crystal, space group, system, theory, remark, result
NaMnCl3, R-3, -, HSE, -, theoretical bandgap energy 5.2 eV
rutile-type SiO2, -, -1% [100] uniaxial strain, BKS (force field), -, "ΔE vs. the undeformed cell 1.241 meV/atom; uniaxial stress (+ tensile, − compressive) -5.207 GPa"
Sc2YAlN4, "P3m1, No. 156", lattice parameters set to Sc2InAlN4 values, SCAN+rVV10, -, theoretical bandgap energy 2.8 eV
HfNb2N, "P4/nmm, No. 129", "(001)-plane biaxial strain: +3%, cell clamped out of plane", HSE, -, theoretical bandgap energy 0.0 eV
Mg2Cu3Ge, R-3m, -, HSE, -, mean density of states in a window of roughly ±0.2 eV centred on EF 0.268 states/eV per atom
Sc2AsSe, "C2/m, No. 12", -, r²SCAN, -, volume 20 Å^3/atom
Sr2Au, "Pnnm, No. 58", "(010)-plane biaxial strain: +2.4%, cell clamped out of plane", PET-MAD-S 1.6 (machine-learned potential), without LO-TO splitting, highest-frequency Γ mode without LO–TO splitting 118 cm-1
La2MgCd, P4/mmm, -, GGA-PBEsol, without LO-TO splitting, highest-frequency Γ mode without LO–TO splitting 198 cm-1